DFT results

Crystal & Space group & Case & Theory & Remark & Result \\
\hline
the reaction Rh(CH2CHCHCH2)(Cp)* → Rh(cyclo[CCHCHCHCH])(CH2CHCHCH2)* + H* on Rh(100) & - & - & optB88-vdW//rev-vdW-DF2 & this method puts whole depositions too far uphill; an adsorbate's ring lies on the surface, and has nearly left its metal & ΔE$_{rxn}$ (species adsorbed separately) -0.70 eV \\
tungsten hemicarbide (W$_{2}$C) & P$\bar{3}$1m & N at a vacancy trap on the W sublattice, N next to 5 W and 2 C & r2SCAN & - & N vibrational energy ħω (lowest of three modes, frozen host lattice) 61 meV; second-lowest of the three local vibrational mode energies of N (host atoms fixed) 70 meV; highest of the three localised-mode energies of nitrogen (frozen host) 79 meV \\
amorphous InGaZnO4 with 6.9 OH per nm² & - & band of the O-H stretch of hydrogen-bonded OH bonded to Ga (one mode per cell) at the reacting site after the step O-SnMe3* + H2O → O-SnMe2(OH)* + CH4 (earlier: SnMe4 binds at O-H and loses Me as CH4), 1.2 nm² cell & r²SCAN+rVV10 & such values missed their lab check in r2SCAN+rVV10; one small patch, and a learned potential made the glass; the product may have lower forms & harmonic frequency 3495 cm⁻¹; harmonic frequency with H replaced by D 2547 cm⁻¹ \\
fluorinated m-HfO$_{2}$($\bar{1}$11) at a coverage of 18.3 F atoms nm⁻² & - & Mo atom (bonded to 6 F) of intact adsorbed MoF6, coverage 0.76 per nm² & PBEsol ΔSCF on r²SCAN+rVV10 geometries & its lab check passed, but had no case like this; the surface is metastable, as it has a lower form; its calibration, in a metal, may not carry over; a bond of the surface opens; less sure, as electrons probably drifted into a level that the hole pulls down; functionals disagree widely; less sure for a transition metal in a compound & binding energy E$_{b}$ of the molybdenum 3d5/2 level with respect to the vacuum level of the surface without adsorbates (calibrated to one measured line) 241.75 eV \\
In4 supported on 4H-SiC(0001) with one H bonded to every surface Si atom & - & lowest form found, unreacted with the surface & HSE06+D3(BJ)//r²SCAN+rVV10 & the same calculation in r2SCAN+rVV10 missed its lab check; a larger cell may hold a lower, longer shape & energy released per atom when isolated adatoms aggregate into the cluster (positive if exothermic) 1.01 eV; per-atom atomization energy of the supported cluster, to free atoms and the bare surface 1.57 eV; E$_{frag}$ (2 + 2 atoms, fragments adsorbed) 1.74 eV \\
Li on W's site in amorphous W2C & - & mean over sites & PBEsol on r²SCAN geometries & not checked against measurements; a learned potential made the glass & E$_{sub}$ with μ_Li and μ_W set to the bulk elements 0.02 eV \\
tungsten(IV) sulfide (WS$_{2}$) & - & primary knock-on sulfur atom, 2H polytype, bonded to 3 W, 150-atom cell at 0 K, at r2SCAN+rVV10's lattice, kicked along [0.8 -1 0.2 -0.14], 60° from pointing at a bonded neighbour, on a line that passes 1.4 Å from the S atom 2.8 Å ahead, one trajectory after a recoil of 14.3 eV & RPBE on r²SCAN geometries & not checked against measurements & trajectory's peak potential energy above that of the defect-free crystal 11.08 eV \\
amorphous InGaZnO_x (In/Ga/Zn molar ratio 2/1/2) & - & O atom (bonded to 2 In and 2 Zn; 3.87 Å from the defect) at an O vacancy (charge +2; the missing O was bonded to 2 In, 1 Ga and 1 Zn; nearest metals Zn at 2.0 Å, Ga at 2.5 Å, In at 2.6 Å, In at 2.7 Å and Ga at 2.8 Å) & r2SCAN & not checked against measurements; a learned potential made the glass; without the cell's charged background, about 0.2 eV higher per unit of positive charge; with the core hole its sign may differ & initial-state ΔBE(O 1s) vs. the O mean in the defect-free film -0.27 eV; initial-state oxygen 1s core-electron binding energy minus that of the same atom without the defect -0.01 eV \\
adsorbed SiH$_{3}$N(CH$_{3}$)$_{2}$ on the Si-terminated CoSi$_{2}$(111) slab with a preadsorbed iPr-dad coverage of 0.7 nm⁻² & - & 1.49 nm² cell, iPr-dad: 1,4-diisopropyl-1,4-diazabutadiene & optB88-vdW//rev-vdW-DF2 & the same calculation in rev-vdW-DF2 missed its lab check on clean surfaces; it may split as it lands; the clean surface's cell may differ in width & E$_{ads}$ − E$_{ads}$(clean surface), positive if weaker 0.03 eV \\
α-cristobalite SiO$_{2}$ (101) with silanol number α$_{OH}$ = 4.9 nm⁻² (single silanols) & - & C atom (in a molecule with no bond to the surface; bonded to 3 F and C; one of 2 alike) of intact adsorbed hexafluoroacetylacetone (enol), coverage 0.61 per nm² & HSE06 ΔSCF on r²SCAN+rVV10 geometries & not checked against measurements & carbon 1s core-level shift relative to C bonded to 3 F and C in hexafluoroacetylacetone vapour, averaged over 2 such atoms -0.13 eV \\
Si(100)-(2×1), with one H on each dimer atom & - & etch step H2O2(g) → H2O (near the surface, with no covalent bond to it) + O (on the site's neighbour Si and a further Si), with the surface's Si-Si and P-Si parted (the first reaction of H2O2 near the Si-Si back bond of (*Si)2(*SiH)SiH; doped with P; P in place of a subsurface Si, two bonds from the site), 1.18 nm² cell & transition-state theory on RPBE//r²SCAN+rVV10 & r2SCAN+rVV10 missed its lab check on barriers; a state is metallic, and so sensitive to the k-mesh; another bond may react more easily; for very heavy doping, and the dopant's effect is uncertain by about 0.1 eV & log₁₀ of the barrier-crossing rate (s⁻¹ per free site) from the gas phase at 25 °C and 1 Torr -2.4; log₁₀ of the barrier-crossing rate (s⁻¹ per free site) from the gas phase at 250 °C and 1 Torr 0.2; log₁₀ of the barrier-crossing rate (s⁻¹ per free site) from the gas phase at 600 °C and 1 Torr 1.9 \\
gas-phase dissociation NbF4(OiPr) → NbF4 + OiPr & - & - & PBE0-D3(BJ)//ωB97X-D3(BJ) & not checked against measurements & bond dissociation energy at 0 K 3.90 eV \\